- Rh4As4Se3S (Cm, no. 8): r²SCAN average distance from S to its 4 nearest neighbors 2.441 Å, average distance from Se to its 4 nearest neighbors 2.488 Å
- BiVTi2 (P4/mmm, no. 123): LAK ΔH_f 0.07 eV per atom
- Ga5InSb6 (P3m1, no. 156), (10-10) in-plane biaxial strain of -2%: r²SCAN strain energy 8.554 meV/atom, ⟨σ_∥⟩ (tension positive) -2.308 GPa
- Sn6SiO8 (F-43m, no. 216): rVV10 m_e* 0.46 m₀